DFT results

| crystal | case | method | remark | result |
|---|---|---|---|---|
| a free-standing (-101) film of 8 cation layers cut from monoclinic (P21/c) ZrO2 | with 1 × (O added as a peroxide) on each face per 35 Å² cell | r2SCAN+rVV10 | not checked against measurements | cation layer 7–8 spacing change vs. bulk (layer 1 on the higher-E_vac side) -8.2 % |
| substrate-free Hf0.5Zr0.5O2 film with a thickness of 8 cation layers, cut parallel to the (101) plane of the polar Pca21 crystal | polarization along c, alternating Hf and Zr planes, 1 Cl⁻ adsorbed on the positive surface and as many H⁺ on the negative surface per 37 Å² cell | r2SCAN+rVV10 | not checked against measurements | cation interlayer relaxation Δd_7,8 vs. bulk (counted from the P+ surface) -10.4 % |
| substrate-free HfO2 film with a thickness of 16 cation layers, cut parallel to the (110) plane of the polar Pca21 crystal | polar c axis, bare surfaces | r2SCAN+rVV10 | this method missed its lab check | cation interlayer relaxation Δd_7,8 vs. bulk (counted from the surface inward, top and bottom averaged) -0.4 %; cation interlayer relaxation Δd_8,9 vs. bulk (counted from the surface inward, top and bottom averaged) 0.0 % |